Q: What does r2SCAN+rVV10 give for monoclinic FN3O2S (space group #9)?
A: The K0 is 13 GPa.